Computed values

With r2SCAN+rVV10, we obtain for HfGe2O6 (C2/c) a shear modulus of 50 GPa and a Young's modulus (Y) of 125 GPa.

Calculations on SrAlSiN3 (Cc) with DFT (r2SCAN) yield a shear modulus of 102 GPa and a Young's modulus (Y) of 255 GPa.

With DFT (r2SCAN), we obtain for Ca3AsN (Pnma) a shear modulus of 50 GPa and a Young's modulus (Y) of 119 GPa.

Calculations on Zr2Ti2Co2In5 (P2/m) with DFT (r2SCAN) yield a shear modulus of 62 GPa and a Young's modulus (Y) of 153 GPa.

With DFT (r2SCAN), we obtain for perovskite NdCu3Mn4O12 a shear modulus of 115 GPa and a Young's modulus (Y) of 295 GPa.

With r2SCAN+U, we obtain for MgFeTi4O10 (Amm2) a shear modulus of 72 GPa and a Young's modulus (Y) of 191 GPa.

With r2SCAN+rVV10, we obtain for Cs8CuAu8I16Br7 (P1) a shear modulus of 6 GPa and a Young's modulus (Y) of 16 GPa.

With DFT (r2SCAN), we obtain for LiSc16Co24Ir7 (C2/m) a shear modulus of 55 GPa and a Young's modulus (Y) of 147 GPa.

With DFT (r2SCAN), we obtain for Mn2Fe3Ga3 (Pmmm) a shear modulus of 62 GPa and a Young's modulus (Y) of 159 GPa.

With DFT (r2SCAN), we obtain for TiV7 (R-3m) a shear modulus of 38 GPa and a Young's modulus (Y) of 103 GPa.

With r2SCAN+rVV10, we obtain for ErUTe4 (Imm2) a shear modulus of 33 GPa and a Young's modulus (Y) of 81 GPa.

Measurements on AlN (P63mc) find a shear modulus of 127 GPa (ceramic) and a Young's modulus of 350 GPa (hexagonal, ceramic). With DFT (r2SCAN), we obtain for wurtzite AlN (P63mc) a shear modulus of 133 GPa and a Young's modulus (Y) of 329 GPa.

Calculations on Cr5Rh (P4/mmm) with DFT (r2SCAN) yield a shear modulus of 101 GPa and a Young's modulus (Y) of 240 GPa.

Calculations on TbTiP (P4/nmm) with DFT (r2SCAN) yield a shear modulus of 66 GPa and a Young's modulus (Y) of 165 GPa.

Calculations on Ca2Cu2Ge3 (Cmcm) with DFT (r2SCAN) yield a shear modulus of 51 GPa and a Young's modulus (Y) of 124 GPa.

Calculations on Y2CuGe3 (Fmmm) with DFT (r2SCAN) yield a shear modulus of 61 GPa and a Young's modulus (Y) of 150 GPa.

Calculations on CaAlO(BO3) (Ccc2) with r2SCAN+rVV10 yield a shear modulus of 29 GPa and a Young's modulus (Y) of 79 GPa.

Calculations on SrV2O5 (Pmmn) with r2SCAN+U yield a shear modulus of 46 GPa and a Young's modulus (Y) of 113 GPa.

Calculations on Sc2CuGa3 (Pmm2) with DFT (r2SCAN) yield a shear modulus of 66 GPa and a Young's modulus (Y) of 160 GPa.

Calculations on ordered CuIn0.5Al0.5Se0.5S1.5 (P1) with r2SCAN+rVV10 yield a shear modulus of 30 GPa and a Young's modulus (Y) of 79 GPa.

Calculations on Nb3SiC (Cmcm) with DFT (r2SCAN) yield a shear modulus of 124 GPa and a Young's modulus (Y) of 316 GPa.

With r2SCAN+rVV10, we obtain for Pd(NO3)2 (palladium nitrate) (P2_1/c) a shear modulus of 15 GPa and a Young's modulus (Y) of 39 GPa.

With DFT (r2SCAN), we obtain for ordered Hf0.25Ti0.75N (R-3m) a shear modulus of 189 GPa and a Young's modulus (Y) of 464 GPa.

Calculations on PrCu2Ge2 (I4/mmm) with DFT (r2SCAN) yield a shear modulus of 61 GPa and a Young's modulus (Y) of 153 GPa.